DFT results

MgAl2Se2S2 (P2)
functional: r2SCAN+D3(BJ)-ATM
static dielectric constant: 7.2